First-principles data

α-AlF3(01-12) with one extra AlF3 formula unit, reaction Al* + F* + Hdmae(g) → Al(dmae)* + HF(g) (dmae = 2-dimethylaminoethoxide) at the added Al atom (originally bonded to 5 F), 1.92 nm² cell by RPBE//r2SCAN+rVV10 (remark: not checked against measurements) => reaction energy of the ligand's uptake 0.10 eV
fluorine-terminated m-ZrO2(-111) with a F surface density of 18.0 nm⁻², reaction Zr* + F* + CH3SH(g) → Zr(SCH3)* + HF(g) at a top Zr atom (originally bonded to 6 F; already out on the surface, 6.4 Å from its lattice site), in a rebuilt form of the surface, 1.33 nm² cell by RPBE//r2SCAN+rVV10 (remark: not checked against measurements; the surface has many rebuilt forms, and lower ones may exist; the surface is metastable, as it has a lower form) => reaction energy of the ligand's uptake 1.90 eV
GaF3(01-12) at its fivefold site, reaction Ga(NH2)2* + F* + NH3(g) → Ga(NH2)3* + HF(g) at a top Ga atom (originally bonded to 5 F), 2.01 nm² cell by ωB97M-V//r2SCAN+rVV10 (remark: not checked against measurements; a state may be metastable) => reaction energy of the ligand's uptake 0.17 eV